Computed values

bare W(110), reaction MoO2(acac)2 → MoO(acac)2* + O* (MoO2(acac)2 = bis(acetylacetonato)dioxomolybdenum) at a full inhibitor layer of acetylacetone (enol) (bound by Hacac → C5H7O2* + ½ H2; 2.7 per nm²), 1.48 nm² cell, gas at 10 Pa by transition-state theory on r2SCAN+rVV10 (remark: not checked against measurements; from a constrained structure, not a true saddle; other bonds change too; the inhibitors move aside, over an unknown barrier; the product can fall back, so it assumes a further step that takes 1 s; the top may be a constrained point on the way into the layer; with estimated vibrations) → log₁₀ of the net reaction rate per surface site (s⁻¹) at 150 °C, side reactions ignored -3.5, log₁₀ of the net reaction rate per surface site (s⁻¹) at 250 °C, side reactions ignored -3.4, log₁₀ of the net reaction rate per surface site (s⁻¹) at 350 °C, side reactions ignored -4.2
amorphous HfO₂ surface bearing 6.7 OH groups per nm², tris(methylcyclopentadienyl)yttrium adsorbed on a full inhibitor layer of butanethiol (bound by BuSH + OH* → C4H9S* + H2O; 3.3 per nm²), 10 Pa gas pressure, 1.19 nm² cell by transition-state theory on HSE06-D3(BJ)//r2SCAN+rVV10 (remark: not checked against measurements; crowded by its periodic images; one patch of a glass that a learned potential made; with estimated vibrations) → log10 of the equilibrium fractional coverage by the intact molecule at 250 °C, ignoring reactions -6.3
clean (100)-oriented TiN surface, reaction MoCl5 → MoCl4* + Cl* at a full inhibitor layer of methanesulfonic acid (bound by MeSO3H → CH3SO3* + ½ H2; 5.6 per nm²), less one molecule per cell,, 10 Pa gas pressure, 1.78 nm² cell by transition-state theory on rev-vdW-DF2//r2SCAN+rVV10 (remark: not checked against measurements; each molecule is taken to wait as the bound ion; from a constrained structure, not a true saddle; with estimated vibrations) → log k_b (base 10, backward reaction, s⁻¹) at 400 °C 8.0
ruthenium (0001) surface with an ordered (2×2) oxygen adlayer in hcp hollows at 1/4 monolayer coverage, reaction O-[C3H9Si]* + Hf(NMe2)4 → O-Hf(NMe2)3* + [C3H9Si]NMe2 (Hf(NMe2)4 = tetrakis(dimethylamido)hafnium) at a full inhibitor layer of (dimethylamino)trimethylsilane (bound by SiMe3(NMe2) → SiC3H9* + C2H6N*; 1.1 per nm²), supercell area of 1.76 nm² by r2SCAN+rVV10 (remark: not checked against measurements) → ΔE_rxn (separated reactants → adsorbed products) -2.17 eV
amorphous SiO₂ surface bearing 4.1 OH groups per nm², reaction O-H* + Mo(MeCp)(CO)2(NO) → O-Mo(CO)2(NO)* + MeCpH (Mo(MeCp)(CO)2(NO) = dicarbonyl(methylcyclopentadienyl)(nitrosyl)molybdenum) at a full inhibitor layer of bis(dimethylamino)dimethylsilane (bound by SiMe2(NMe2)2 + H* → SiC4H12N* + C2H7N; 2.1 per nm²), supercell area of 1.45 nm² by HSE06-D3(BJ)//r2SCAN+rVV10 (remark: not checked against measurements; from a constrained structure, not a true saddle; one patch of a glass that a learned potential made; the slab has a lower form) → transition-state energy referenced to the reactants at infinite separation 1.19 eV, E_TS − E_IS, with the adsorbed state as initial state (IS) 2.01 eV, ΔE_TS = E_TS(with inhibitor) − E_TS(without inhibitor), best site on each surface 0.65 eV